First-principles data

1. Al4Nb3O13F (P3): G0W0@r²SCAN, before the exciton theoretical G₀W₀ quasiparticle gap (excitonic effects neglected) 5.46 eV
2. CsScGeSe4 (I-4): G0W0@r²SCAN, before the exciton theoretical G₀W₀ quasiparticle gap (excitonic effects neglected) 3.87 eV